First-principles data

Pt3AgCu4 (P2/m, No. 10) by PBEsol => mean Pt-site bond distance (CN = 12) 2.693 Å